Within DFT-PBEsol, the band of the Si-O stretch of OH bonded to Al and Si (one mode per cell) at the reacting site after the step O-SiMe3* + AlMe2(OiPr) → O-AlMe(OiPr)* + SiMe4 (earlier: SiMe3(NMe2) binds at O-H and loses NMe2 as HNMe2) on α-cristobalite SiO2(101) with 4.9 single silanols per nm² (1.6 nm² cell) (remark: the product may have lower forms) is found to have a d_avg of the bonds involved in the stretching mode of 1.698 Å.
The band of the Si-N stretch of NH2 bonded to Hf and Si (the lower in wavenumber of 2 such; 2 modes per cell) at the reacting site before the step N-HfCl2(NH2)* + NH3 → N-HfCl(NH2)2* + HCl (earlier: HfCl4 binds at N-H and loses Cl as HCl, then NH3 replaces the grafted group's Cl with NH2, releasing HCl) on β-Si3N4(0001) surface terminated with 6.0 NH2 and 6.0 NH per nm² (cell area 1.5 nm²) was studied in rev-vdW-DF2, where its d_avg of the bonds involved in the stretching mode equals 1.783 Å.